At the PBEsol level, SnHfO4 in P-4m2 (remark: doubtful) shows a lowest optical phonon frequency at Γ (imaginary shown as negative) of 37.41 1/cm.
At the r2SCAN level, B4 MgO shows a ΔEf of -2.92 eV/atom. When MgO (cubic, Fm-3m) is measured, the formation enthalpy is -601 kJ/mol, or -3.11 eV/atom.
At the PET-OMAD-S (machine-learned potential) level, Ni2AuCoSi4 in Pm (biaxial ε∥ = -3%, (001) plane) shows a V/N of 12.5 Å³ per atom.
At the PET-OMAD-S (machine-learned potential) level, MoW2ZrN4 in P3m1 (+1% strain applied along the [11-20] axis) shows a V/N of 10.4 Å³ per atom.
At the PET-OMat-S (machine-learned potential) level, CaCdO2 in P-4m2 shows an incompressibility of 82 GPa.
According to HSE06@PBE, SnSrO3 in R-3 has a calculated electronic band gap of 4.45 eV. When SnSrO3 (Pnma) is measured, the band gap is 3.93 eV.
At the PBE+U level, SrCaFe4O8 in Imm2 shows a magnetic moment of 0.00 Bohr magnetons per atom.
At the PBEsol level, Li3NaH4 in Pmmm shows a lowest optical phonon frequency at Γ (imaginary shown as negative) of 179.1 1/cm.
According to PBE, CoMnSc in Amm2 (biaxial ε∥ = -1%, (100) plane) (remark: doubtful) has a longest Mn–neighbour distance in the first coordination sphere of 2.518 Å and a (100) out-of-plane strain of 0.634 %.
According to CHGNet 0.3.0 (machine-learned potential), an atomically thin sheet of WTe2 (-1.6% in-plane uniaxial strain perpendicular to the shortest lattice vector) has a strain energy of 1.337 meV per atom and a uniaxial stress (tension positive) of -0.823 N/m.
According to LDA, Sn2Ag in Fm-3m has an elastic stiffness c11 of 97.80 GPa, an elastic stiffness c12 of 63.48 GPa and an elastic stiffness c44 of -1.28 GPa.
According to LDA, an atomically thin sheet of SnWSe4 has a ΔEf of -0.21 eV/atom.